First-principles data

We ran r²SCAN on a single Zn impurity in organosilicate low-k glass (SiCOH) with one methyl group for each three Si (q = 0, average of the lowest-energy sites of the cells) (remark: this method missed its lab check; the glass is a bond-switching model) and found that its distance from Zn to its nearest atom is 3.01 Å.
When an added Zn atom in a-Ta2O5 (q = +2, average of the lowest-energy sites of the cells) is calculated with r²SCAN (remark: this method missed its lab check; a learned potential made the glass), the distance from Zn to its nearest atom is 1.94 Å.
When Zn_Ga substitutional defect at a 90° Shockley partial with As core in gallium monoarsenide [F-43m, no. 216] (Burgers vector 1/6⟨112⟩, line along ⟨110⟩, glide plane (111), core structure: glide set, with the double-period reconstruction, one defect per 16.0 Å of line) is calculated with r²SCAN, the distance from Zn to its nearest atom (at the core, charge -1) is 2.44 Å, the Löwdin charge of Zn (at the core, charge -1) is 1.24 e, the distance of its best site from the core's centre (charge -1) is 0.7 Å and the excess Voronoi volume of its best site in the clean core (charge -1) is 3.0 %.
When Zn on Zr's site at the I2 stacking fault on (0001) in Zr [P63/mmc] is calculated with r²SCAN, the distance from Zn to its nearest atom (on the site nearest the fault plane) is 3.123 Å, the distance from Zn to its nearest atom (far from the fault) is 3.109 Å and the relaxation volume (far from the fault) is -10.4 Å³.
We ran GGA-PBEsol on W-site Zn at an edge dislocation with b ∥ ⟨100⟩ in wolfram [Im-3m, no. 229] (slip vector ⟨100⟩ on (011), line sense along ⟨011⟩, one defect per 8.9 Å of dislocation length) and found that its distance from Zn to its nearest atom (at the core) is 2.52 Å, its Löwdin charge of Zn (at the core) is 1.11 e, its distance of its best site from the core's centre is 1.6 Å and its excess Voronoi volume of its best site in the clean core is -5.7 %.
We ran GGA-PBEsol on Zn_Ti at the prismatic ⟨a⟩ edge dislocation in titanium [P63/mmc, no. 194] (dislocation with 1/3⟨11-20⟩ Burgers vector on the (1-100) slip plane, line sense along [0001], supercell length 9.2 Å per defect along the line) and found that its distance from Zn to its nearest atom (at the core) is 2.58 Å, its Löwdin charge of Zn (at the core) is 0.96 e, its distance of its best site from the core's centre is 1.3 Å and its excess Voronoi volume of its best site in the clean core is -4.4 %.
We ran r²SCAN on interstitial Zn in a-SiCN:H with 39 at.% H (q = +2, average of the lowest-energy sites of the cells) (remark: this method missed its lab check; the glass is a bond-switching model) and found that its distance from Zn to its nearest atom is 1.80 Å.
We ran r²SCAN on an extra Zn atom in amorphous sp²-bonded BN (charge +1, mean over cells' lowest sites) (remark: this method missed its lab check; the glass is a bond-switching model) and found that its distance from Zn to its nearest atom is 1.92 Å.
When Zn_Ru at a basal <a>-type edge dislocation in elemental ruthenium [P63/mmc, no. 194] (slip vector 1/3⟨11-20⟩, slip plane (0001), line sense along ⟨1-100⟩, linear defect density 1 per 9.3 Å) is calculated with GGA-PBEsol, the distance from Zn to its nearest atom (in the bulk) is 2.66 Å and the Löwdin charge of Zn (in the bulk) is 1.04 e.
We ran r²SCAN on a single Zn interstitial in silicon-rich amorphous SiN:H with 13% H content (q = 0, average of the lowest-energy sites of the cells) (remark: this method missed its lab check; the glass is a bond-switching model) and found that its distance from Zn to its nearest atom is 1.50 Å.
We ran r²SCAN on an added Zn atom in a-Al2O3 (q = 0, average of the lowest-energy sites of the cells) (remark: this method missed its lab check; a learned potential made the glass) and found that its distance from Zn to its nearest atom is 2.17 Å.
When an extra Zn atom in borosilicate glass with four B to 15 Si (charge 0, mean over cells' lowest sites) is calculated with r²SCAN (remark: this method missed its lab check; the glass is a bond-switching model), the distance from Zn to its nearest atom is 3.54 Å.